DFT results

Ag2CdZn3Ga2S8 (P1), N on S's site, site 1a at 0.85 0.82 0.74 by r2SCAN with HSE06 band edges → ZPL energy for electron capture by the 0 charge state 1.93 eV, lattice relaxation energy for electron capture by the 0 charge state 0.17 eV, Eem (radiative e⁻ capture, initial charge 0) 1.76 eV, 300 K emission peak width (FWHM) for capture of a CBM electron by the 0 charge state 0.22 eV
AlGa3P4 (I-42m, tetragonal), O dopant on a P site by r2SCAN with HSE06 band edges → zero-phonon transition energy for hole capture by the q = 0 defect 1.38 eV, reorganisation energy λ for hole capture by a centre of charge 0 0.37 eV, mean energy of the phonons coupled to hole capture by a centre of charge 0 31 meV, classical hole capture barrier (q = 0) 0.69 eV, luminescence band maximum for radiative capture of a hole by the defect with charge 0 1.01 eV, free-to-bound emission linewidth at 300 K (hole capture in charge state 0) 0.34 eV